Calculated properties

[r2SCAN+rVV10] Hf(NEt2)4 adsorbed on amorphous SiO2 with 4.1 OH per nm², not dissociated, surface concentration 0.34E14 cm-2 (remark: one small patch, and a learned potential made the glass; the surface is metastable, as it has a lower form; at best metastable, as a reacted form is lower in r2SCAN+rVV10): net Bader charge on the adsorbate = 0.18 e, vacuum level shift on adsorption = -0.46 eV
[harmonic transition-state theory on r2SCAN+rVV10//rev-vdW-DF2] loss of one Cl atom from adsorbed BCl3 to the Mo(110) surface, leaving BCl2* and Cl* (remark: the same calculation in rev-vdW-DF2 missed its lab check on barriers): log10 of the forward rate constant in s⁻¹ (200 °C) = 12.3, log10 of the forward rate constant in s⁻¹ (300 °C) = 12.4, log10 of the forward rate constant in s⁻¹ (400 °C) = 12.5, log10 of the backward rate constant in s⁻¹ (300 °C, per site at unit coverages) = 2.9, log10 of the reaction probability per collision from the gas (300 °C) = 0.0
[r2SCAN+rVV10] OH/H-terminated Ge(100)-(2×1) (one of each per dimer, all OH on the same side of the dimer row), band of the skeletal bend at Hf bonded to three N and O (mixed with the torsion of CH3 bonded to N; skeletal bend at N bonded to two C and Hf; one mode per cell) at the reacting site after the step O-H* + Hf(NMe2)4 → O-Hf(NMe2)3* + HNMe2, 1.3 nm² supercell (remark: the product may have lower forms): share of the named motion in the band = 21 %
[r2SCAN ΔSCF on r2SCAN+rVV10 geometries] adsorbate-free Ru (0001) facet, O atom (bonded to N, and to Ru of the surface) of intact adsorbed N2O, coverage 0.99 × 10¹⁴ cm⁻² (remark: not checked against measurements; at best metastable, as a reacted form is lower): core-level O 1s binding-energy shift (relative to O bonded to N in gaseous N2O, after adding the adsorbate-free surface's work function) = -6.66 eV, initial-state part of the O 1s shift (relative to O bonded to N in gaseous N2O, after adding the adsorbate-free surface's work function) = -1.51 eV, final-state (screening) part of the O 1s shift (relative to O bonded to N in gaseous N2O, after adding the adsorbate-free surface's work function) = -5.15 eV
[DD-PBE0] oxygen vacancy in low-density amorphous InGaZnO4 (4.75 g/cm³), mean over samples, Fermi level at the conduction band minimum, against ½O2 (remark: a learned potential made the glass; not checked against measurements): formation energy at the most stable site (charge +2) = 4.09 eV, formation energy at the most stable site (charge 0) = 2.53 eV
[r2SCAN meta-GGA] Cu (space group Fm-3m), pair of substitutional Si and S atoms on the Cu sublattice, 108-site supercell, pair separation 3.79 Å, lattice-site separation 3.57 Å, 4 common host neighbors (remark: this method missed its lab check on indium's pairs in Cu and Ag): binding energy (positive if they attract) = 0.032 eV
[RPBE ΔSCF on r2SCAN+rVV10 geometries] clean RuAl(110) slab, surface Ru atom (bonded to 6 Al and 4 Ru, and to In of the adsorbate; level with the adsorbate-free surface's top heavy atom; one of 2 alike) beside reacted InMe3 (split into CH3In (on Al and Ru) and 2 × CH3 (on Al and Ru)), coverage 1.00 × 10¹⁴ cm⁻² (remark: its lab check passed, but had no case like this; other products may be lower): core-level Ru 3d5/2 binding-energy shift (relative to the substrate's own line) = -0.04 eV
[r2SCAN meta-GGA] Si3N4 (space group P6_3/m), isostructural with β-Si3N4, shear plane (10-10), shear direction [-12-10], remaining stresses relaxed: stiffness of the softest long-wavelength acoustic wave (at 26.2% shear strain) = 53.4 GPa
[r2SCAN+rVV10//rev-vdW-DF2] surface reaction Ta(CH3)3Cl2(ads) + Al(CH3)2(ads) → Ta(CH3)3Cl(ads) + Al(CH3)2Cl(ads) on Al-terminated Al3Ta(110) (remark: the same calculation in rev-vdW-DF2 missed its lab check; an adsorbed state has a lower form, perhaps behind a barrier; only an estimate, as no saddle converged): activation barrier from the separately adsorbed reactants = 0.33 eV
[PBEsol on r2SCAN+rVV10 geometries] unsupported 2-cation-layer (100) slab cleaved from ferroelectric o-ZrO2 (Pca21), polar axis: c, adsorbates: none (remark: not checked against measurements): energy of the crystal that it was cut from relative to the bulk monoclinic (P21/c) phase = 52.3 meV per cation
[harmonic transition-state theory on r2SCAN+rVV10//rev-vdW-DF2] reaction TiI4* + Si* → TiI3* + SiI* on Si-terminated C54-TiSi2(111) (remark: the same calculation in rev-vdW-DF2 missed its lab check on barriers; the surface itself rearranges): log10 of the forward rate constant in s⁻¹ (200 °C, per site at unit coverages) = 10.3, log10 of the forward rate constant in s⁻¹ (300 °C, per site at unit coverages) = 10.7, log10 of the forward rate constant in s⁻¹ (400 °C, per site at unit coverages) = 10.9
[r2SCAN meta-GGA] amorphous oxide with a metal composition of In:Ga:Zn = 2:2:1, O atom (bonded to 1 Ga and 2 Zn; 3.99 Å from the defect) at interstitial H (charge +1; as a hydroxyl; nearest metals Ga at 2.3 Å, Ga at 2.5 Å, Zn at 2.6 Å, In at 2.7 Å and Zn at 3.2 Å) (remark: such values missed their lab check; a learned potential made the glass): quadrupole coupling C_Q of ¹⁷O = 5.17 MHz, field-gradient asymmetry η = 0.14